Calculated properties

At the PBEsol level, V₅B₆ (space group Cmmm) (+2.4% biaxial strain in the (001) plane) shows a computed Eg of 0.00 eV.
According to HSE06, Cr₃Ge (space group Fm-3m) (-0.5% biaxial strain in the (111) plane) has a computed Eg of 0.00 eV. In the lab, unstrained Cr3Ge (A15, Pm-3n) shows a band gap of 0 eV (a metal, no gap).
According to LAK, calcite-type GaBO₃ has a median energy of optical transitions of 12.83 eV.
According to TPSSh, Ba₅Bi₂OSe (space group P4/mmm) has a strong-absorption onset (α = 10 μm⁻¹) of 1.845 eV, a reflectivity R(λ = 589 nm) of 31.13 %, a refractive index n (λ = 589 nm) of 3.277, a 589 nm extinction coefficient of 0.859, a refractive index n (λ = 193 nm) of 1.473 and a 193 nm extinction coefficient of 1.716.